H2 adsorbed on a full inhibitor layer of pivalic acid (bound by tBuCOOH → C5H9O2* + ½ H2; 3.9 per nm²) on clean TiN(100) (cell footprint 1.78 nm²) was studied in RPBE//r2SCAN+rVV10 (remark: r2SCAN+rVV10 missed its lab check on layers' densities and losses; the reference surface relaxed to a lower form), where its energy of molecular adsorption, with negative values meaning bound equals 0.21 eV.
Within optB88-vdW//r2SCAN+rVV10, tris(dimethylamino)silane adsorbed on a full inhibitor layer of butanethiol (bound by BuSH → C4H9S* + ½ H2; 6.1 per nm²) on bare Cu(111) (1.48 nm² cell) (remark: not checked against measurements) is found to have an energy of molecular adsorption, with negative values meaning bound of -0.64 eV.
Within r2SCAN+rVV10, tricarbonyl(trimethylenemethane)ruthenium adsorbed on a full inhibitor layer of (tert-butyl)(dimethylamino)dimethylsilane (bound by SiMe2(tBu)(NMe2) → SiC8H20N* + ½ H2; 1.9 per nm²), less one molecule per cell, on bare Ru(0001) surface (cell footprint 1.57 nm²) (remark: not checked against measurements) is found to have an energy of molecular adsorption, with negative values meaning bound of -3.33 eV.
MoCl5 adsorbed on a full inhibitor layer of butylsilane (bound by SiH3(nBu) → SiC4H11* + ½ H2; 4.7 per nm²), less one molecule per cell, on bare W(110) surface (cell footprint 1.48 nm²) was studied in r2SCAN+rVV10 (remark: not checked against measurements; the adsorbed precursor is ionized, so this holds only at about one per cell; the reference layer relaxed to a lower form), where its energy of molecular adsorption, with negative values meaning bound equals -1.99 eV.
Hydridodimethylaluminium adsorbed on a full inhibitor layer of (dimethylamino)trimethylsilane (bound by SiMe3(NMe2) + H* → SiC3H9* + C2H7N; 0.7 per nm²) on methylated amorphous SiO2 (a model of SiOCH), with 2.8 Si-CH3 and 1.4 OH per nm² (1.45 nm² cell) was studied in HSE06-D3(BJ)//r2SCAN+rVV10 (remark: not checked against measurements; one patch of a glass that a learned potential made; the slab may have a lower form), where its energy of molecular adsorption, with negative values meaning bound equals -0.89 eV.
Within r2SCAN+rVV10, bis(ethylcyclopentadienyl)ruthenium adsorbed on aminated monoclinic HfO2(001) with 3.8 × 10¹⁴ cm⁻² bridging NH2 and 3.8 × 10¹⁴ cm⁻² bridging OH (cell footprint 1.06 nm²) (remark: not checked against measurements; crowded by its periodic images; the slab has a lower form) is found to have an energy of molecular adsorption, with negative values meaning bound of -0.99 eV.
Within HSE06-D3(BJ)//r2SCAN+rVV10, H2 adsorbed on β-Si3N4(0001) with 6.0 OH and 6.0 NH per nm², carrying the product of O-H* + RuCp2 → O-Ru(C5H5)* + CpH (1.50 nm² cell) (remark: not checked against measurements; the slab has a lower form) is found to have an energy of molecular adsorption, with negative values meaning bound of -0.64 eV.
H2 adsorbed on a full inhibitor layer of bis(dimethylamino)dimethylsilane (bound by SiMe2(NMe2)2 + H* → SiC4H12N* + C2H7N; 2.8 per nm²) on wurtzite CoO(0001) with 5.7 bridging OH per nm² (a model of cobalt's native oxide) (1.40 nm² cell) was studied in r2SCAN+rVV10 (remark: this method missed its lab check on layers' densities and losses), where its energy of molecular adsorption, with negative values meaning bound equals -0.05 eV.
Within RPBE//r2SCAN+rVV10, bis(ethylcyclopentadienyl)ruthenium adsorbed on clean TiC(100) (cell footprint 1.21 nm²) (remark: not checked against measurements) is found to have an energy of molecular adsorption, with negative values meaning bound of 0.51 eV.
MoO2Cl2 adsorbed on a full inhibitor layer of acetic acid (bound by AcOH + OH* → C2H3O2* + H2O; 4.1 per nm²), less one molecule per cell, on a-MoO3 surface (4.1 OH nm⁻²) representing the native oxide of molybdenum (cell footprint 1.46 nm²) was studied in ωB97M-V//r2SCAN+rVV10 (remark: not checked against measurements; a structure isn't fully relaxed; one patch of a glass that a learned potential made; the reference layer relaxed to a lower form), where its energy of molecular adsorption, with negative values meaning bound equals -0.65 eV.
Pentakis(dimethylamido)tantalum adsorbed on a full inhibitor layer of acetic acid (bound by AcOH → C2H3O2* + ½ H2; 5.2 per nm²) on bare TaN(100), cubic phase, distorted (cell footprint 1.54 nm²) was studied in rev-vdW-DF2//r2SCAN+rVV10 (remark: not checked against measurements; its electronic state is in doubt; the ideal slab's distortion is peculiar to this cell), where its energy of molecular adsorption, with negative values meaning bound equals -0.47 eV.
WCl5 adsorbed on bare Mo(110) surface (cell footprint 1.12 nm²) was studied in rev-vdW-DF2//r2SCAN+rVV10 (remark: this method missed its lab check on desorption), where its energy of molecular adsorption, with negative values meaning bound equals -5.65 eV.